DFT results

Task: estimate the PBEsol+D3 result for Li2BaMgAsPO8 in P3.
Answer: alloy formation enthalpy from the P-3 parent compounds Li2BaMgP2O8 and Li2BaMgAs2O8 6.295 meV atom⁻¹